Simulation summary

When Hf6SnBi2 [P-6] is calculated with r²SCAN+SOC (remark: doubtful: it includes the strain energy of another functional's geometry), the total energy with respect to the P-62m configuration with 50% unlike-atom pairs is 32.05 meV atom⁻¹.

We ran r2SCAN on Ru3Rh2Co7 [P3m1] (remark: doubtful: two programs disagree under PBEsol) and found that its total magnetic moment per atom is 1.20 μB per atom.